Computed values

r2SCAN meta-GGA run on SrPbGeO₄ (#19) finished: second-order elastic constant C44 = 38.7 GPa, second-order elastic constant C55 = 44.1 GPa, second-order elastic constant C66 = 29.9 GPa
r2SCAN+rVV10 and r2SCAN run on ZnBeTe2 (P-4m2) finished: second-order elastic constant C11 = 105 GPa, second-order elastic constant C12 = 22.0 GPa, second-order elastic constant C13 = 41.9 GPa, second-order elastic constant C33 = 87.8 GPa, second-order elastic constant C44 = 41.1 GPa, second-order elastic constant C66 = 22.0 GPa
r2SCAN and HSE06 run on Gd₅Y₃O₁₂ (gadolinium yttrium oxide) (#24) finished: second-order elastic constant C44 = 68.8 GPa, second-order elastic constant C55 = 68.8 GPa, second-order elastic constant C66 = 69.2 GPa
r2SCAN and HSE06 run on AgZn₃(CO₃)₄ (#5) finished: second-order elastic constant C11 = 160 GPa, second-order elastic constant C12 = 95.7 GPa, second-order elastic constant C13 = 103 GPa, second-order elastic constant C22 = 216 GPa, second-order elastic constant C23 = 86.0 GPa, second-order elastic constant C33 = 169 GPa
r2SCAN+U and HSE06 run on VAs2O7 (P21) finished: second-order elastic constant C11 = 155 GPa, second-order elastic constant C12 = 38.3 GPa, second-order elastic constant C13 = 45.2 GPa, second-order elastic constant C22 = 81.4 GPa, second-order elastic constant C23 = 54.7 GPa, second-order elastic constant C33 = 81.8 GPa
r2SCAN+rVV10 and r2SCAN run on MgHgCd₂Se₄ (magnesium mercury cadmium selenide) (#121) finished: second-order elastic constant C11 = 63.1 GPa, second-order elastic constant C12 = 47.4 GPa, second-order elastic constant C13 = 47.7 GPa, second-order elastic constant C33 = 64.3 GPa, second-order elastic constant C44 = 21.7 GPa, second-order elastic constant C66 = 21.7 GPa
r2SCAN and HSE06 run on SrVTeO₆ (#149) finished: second-order elastic constant C11 = 235 GPa, second-order elastic constant C12 = 122 GPa, second-order elastic constant C13 = 52.0 GPa, second-order elastic constant C33 = 111 GPa, second-order elastic constant C44 = 37.9 GPa, second-order elastic constant C15 = -20.0 GPa
r2SCAN meta-GGA run on Ag₂Nb₄O₁₁ (silver niobium oxide) (#9) finished: second-order elastic constant C44 = 36.8 GPa, second-order elastic constant C55 = 42.5 GPa, second-order elastic constant C66 = 16.9 GPa, second-order elastic constant C15 = -9.3 GPa, second-order elastic constant C25 = -12.1 GPa, second-order elastic constant C35 = -21.6 GPa
r2SCAN+rVV10 and r2SCAN run on As₂P (#8) finished: second-order elastic constant C44 = 41.5 GPa, second-order elastic constant C55 = 12.6 GPa, second-order elastic constant C66 = 11.0 GPa, second-order elastic constant C15 = 6.4 GPa, second-order elastic constant C25 = 1.6 GPa, second-order elastic constant C35 = 3.3 GPa
r2SCAN and PBEsol+U run on Y6MnSi2S14 (P3) finished: second-order elastic constant C11 = 126 GPa, second-order elastic constant C12 = 42.2 GPa, second-order elastic constant C13 = 58.1 GPa, second-order elastic constant C33 = 85.8 GPa, second-order elastic constant C44 = 44.9 GPa, second-order elastic constant C14 = 1.9 GPa
r2SCAN meta-GGA run on CdGeAsP (#24) finished: second-order elastic constant C44 = 47.3 GPa, second-order elastic constant C55 = 46.4 GPa, second-order elastic constant C66 = 44.7 GPa
r2SCAN meta-GGA run on 8H-silicon carbide finished: second-order elastic constant C11 = 522 GPa, second-order elastic constant C12 = 111 GPa, second-order elastic constant C13 = 52.3 GPa, second-order elastic constant C33 = 576 GPa, second-order elastic constant C44 = 176 GPa
r2SCAN meta-GGA run on Ca2ZnAs2 (Cmc21) finished: second-order elastic constant C11 = 127 GPa, second-order elastic constant C12 = 35.3 GPa, second-order elastic constant C13 = 30.4 GPa, second-order elastic constant C22 = 91.4 GPa, second-order elastic constant C23 = 35.0 GPa, second-order elastic constant C33 = 65.5 GPa
r2SCAN meta-GGA run on InB₅O₈(OH)₂ (#5) finished: second-order elastic constant C11 = 343 GPa, second-order elastic constant C12 = 123 GPa, second-order elastic constant C13 = 104 GPa, second-order elastic constant C22 = 415 GPa, second-order elastic constant C23 = 102 GPa, second-order elastic constant C33 = 365 GPa
r2SCAN meta-GGA run on La6ZnGe2S14 (P3) finished: second-order elastic constant C15 = 2.1 GPa
r2SCAN meta-GGA run on K3MnCrO8 (R3m) finished: second-order elastic constant C11 = 48.5 GPa, second-order elastic constant C12 = 20.7 GPa, second-order elastic constant C13 = 19.1 GPa, second-order elastic constant C33 = 66.0 GPa, second-order elastic constant C44 = 16.1 GPa, second-order elastic constant C14 = -1.3 GPa
r2SCAN+U and HSE06 run on ZnFeTi(PO₄)₃ (#161) finished: second-order elastic constant C11 = 256 GPa, second-order elastic constant C12 = 120 GPa, second-order elastic constant C13 = 92.4 GPa, second-order elastic constant C33 = 212 GPa, second-order elastic constant C44 = 43.3 GPa, second-order elastic constant C14 = -2.9 GPa
r2SCAN+rVV10 and PBEsol+U run on BaFe₂Se₃ (barium iron selenide) (#26) finished: second-order elastic constant C44 = 22.6 GPa, second-order elastic constant C55 = 19.2 GPa, second-order elastic constant C66 = 24.7 GPa
r2SCAN meta-GGA run on gamma-calcium metaphosphate finished: second-order elastic constant C44 = 38.9 GPa, second-order elastic constant C55 = 39.1 GPa, second-order elastic constant C66 = 35.7 GPa, second-order elastic constant C15 = 6.3 GPa, second-order elastic constant C25 = 2.2 GPa, second-order elastic constant C35 = 13.3 GPa
r2SCAN+rVV10 and r2SCAN run on Ba₂MgAsP (#36) finished: second-order elastic constant C44 = 23.1 GPa, second-order elastic constant C55 = 31.2 GPa, second-order elastic constant C66 = 28.0 GPa
r2SCAN meta-GGA run on ordered RuSb₀.₅As₁.₅ (#6) finished: second-order elastic constant C44 = 69.4 GPa, second-order elastic constant C55 = 138 GPa, second-order elastic constant C66 = 127 GPa, second-order elastic constant C15 = -3.7 GPa, second-order elastic constant C25 = -1.9 GPa, second-order elastic constant C35 = -8.4 GPa
r2SCAN and HSE06 run on europium calcium oxyborate (#8) finished: second-order elastic constant C11 = 168 GPa, second-order elastic constant C12 = 67.9 GPa, second-order elastic constant C13 = 83.3 GPa, second-order elastic constant C22 = 172 GPa, second-order elastic constant C23 = 67.8 GPa, second-order elastic constant C33 = 166 GPa
r2SCAN+rVV10 and r2SCAN run on ordered Hg₀.₂Cd₀.₈S (#160) finished: second-order elastic constant C11 = 89.5 GPa, second-order elastic constant C12 = 52.8 GPa, second-order elastic constant C13 = 47.1 GPa, second-order elastic constant C33 = 94.1 GPa, second-order elastic constant C44 = 13.1 GPa, second-order elastic constant C14 = -7.3 GPa
r2SCAN+U and HSE06 run on CaFeSn(PO₄)₃ (#161) finished: second-order elastic constant C11 = 218 GPa, second-order elastic constant C12 = 99.2 GPa, second-order elastic constant C13 = 92.8 GPa, second-order elastic constant C33 = 197 GPa, second-order elastic constant C44 = 58.5 GPa, second-order elastic constant C14 = -2.7 GPa
r2SCAN meta-GGA run on Ag₂MgSnS₄ (silver magnesium tin sulfide) (#111) finished: second-order elastic constant C11 = 68.0 GPa, second-order elastic constant C12 = 52.7 GPa, second-order elastic constant C13 = 50.7 GPa, second-order elastic constant C33 = 73.0 GPa, second-order elastic constant C44 = 20.5 GPa, second-order elastic constant C66 = 24.4 GPa
r2SCAN meta-GGA run on tin tetraborate (#31) finished: second-order elastic constant C11 = 298 GPa, second-order elastic constant C12 = 69.8 GPa, second-order elastic constant C13 = 52.6 GPa, second-order elastic constant C22 = 333 GPa, second-order elastic constant C23 = 45.1 GPa, second-order elastic constant C33 = 354 GPa
r2SCAN meta-GGA run on La₁₁Y₅O₂₄ (lanthanum yttrium oxide) (#5) finished: second-order elastic constant C46 = -0.4 GPa
r2SCAN+U and HSE06 run on nickel cobalt pyrophosphate (#5) finished: second-order elastic constant C44 = 98.9 GPa, second-order elastic constant C55 = 72.3 GPa, second-order elastic constant C66 = 27.2 GPa, second-order elastic constant C15 = 14.5 GPa, second-order elastic constant C25 = 22.7 GPa, second-order elastic constant C35 = 15.7 GPa
r2SCAN meta-GGA run on Cu₂Al₂TeS₃ (#5) finished: second-order elastic constant C11 = 127 GPa, second-order elastic constant C12 = 64.0 GPa, second-order elastic constant C13 = 46.7 GPa, second-order elastic constant C22 = 107 GPa, second-order elastic constant C23 = 60.2 GPa, second-order elastic constant C33 = 118 GPa
r2SCAN+rVV10 and r2SCAN run on Zn₂Sn₂As₃P (#5) finished: second-order elastic constant C11 = 117 GPa, second-order elastic constant C12 = 50.9 GPa, second-order elastic constant C13 = 35.6 GPa, second-order elastic constant C22 = 100 GPa, second-order elastic constant C23 = 51.6 GPa, second-order elastic constant C33 = 116 GPa
r2SCAN meta-GGA run on boron carbide (#8) finished: second-order elastic constant C11 = 522 GPa, second-order elastic constant C12 = 97.3 GPa, second-order elastic constant C13 = 92.5 GPa, second-order elastic constant C22 = 569 GPa, second-order elastic constant C23 = 88.6 GPa, second-order elastic constant C33 = 577 GPa
r2SCAN meta-GGA run on KCd(NO₂)₃ (#146) finished: second-order elastic constant C11 = 51.4 GPa, second-order elastic constant C12 = 27.5 GPa, second-order elastic constant C13 = 28.8 GPa, second-order elastic constant C33 = 45.0 GPa, second-order elastic constant C44 = 20.0 GPa, second-order elastic constant C14 = 7.4 GPa